Calculated properties

With DFT (LDA), we obtain for Ca3Ni7SiGe in R3m a density of electronic states g(E) within roughly 0.4 eV on either side of the Fermi level of 0.595 states/eV per atom.
Calculations on Li2BaGeSTeSe2 in #8 (at the lattice parameters of Li2BaSiSTeSe2) with DFT (r2SCAN) yield a computed bandgap energy of 1.4 eV.
With DFT (r2SCAN), we obtain for RhPdNi2Sn2 in #99 a mass per unit volume of 10.02 g cm⁻³, an average nearest-neighbor distance of 2.571 angstrom, an a-axis length of 3.760 angstrom, a c of 6.615 angstrom and a mean bond length between the Sn site and its 9 nearest neighbours of 2.630 angstrom.
Calculations on Cs2FeF6 in #164 (↑↓↑↓ spin stacking of (10-11) planes) with DFT (r2SCAN) yield a largest single-site spin moment (m_max) of 3.413 μB.
Calculations on La2GaAl2Sn in Ama2 with PET-MAD-S 1.6 (machine-learned potential) yield a formation energy from the elements of -0.7 eV/atom.
With DFT (PBEsol), we obtain for Hf6Zn4CdSi in Cmmm (remark: without LO-TO splitting) a top zone-centre optical mode of 313 cm-1.
Calculations on Sc3Zr2Co2 in #12 (at a pressure of 8 GPa) with DFT (PBEsol) yield a density of electronic states g(E) within roughly 0.2 eV on either side of the Fermi level of 1.052 states/eV per atom.
With DFT (r2SCAN), we obtain for MgSnO3 in #63 a formation energy from the elements of -2.2 eV/atom.
With DFT (r2SCAN), we obtain for CaIrGaSn in Cmc21 (at 2 GPa) an a-axis length of 4.268 angstrom, a unit cell dimension b of 10.47 angstrom, a c of 7.204 angstrom, a mass per unit volume of 8.680 g cm⁻³, an average nearest-neighbor distance of 2.707 angstrom and a shortest Ga–neighbor distance in the first coordination shell of 2.600 angstrom.
With hybrid DFT (HSE06), we obtain for Pb2Cd2ZnSe5 in #8 a computed bandgap energy of 1.9 eV.
With hybrid DFT (HSE06), we obtain for PbHgSTe in #119 an atomic volume of 28 Å³/atom.
Calculations on LiMgCoPb in #216 (at the lattice parameters of LiMgPtPb) with LDA+SOC yield a density of electronic states g(E) within roughly 0.2 eV on either side of the Fermi level of 0.824 states/eV per atom, a largest single-site spin moment (m_max) of 0.347 μB and a maximum on-site orbital magnetic moment (absolute value) of 0.059 μB.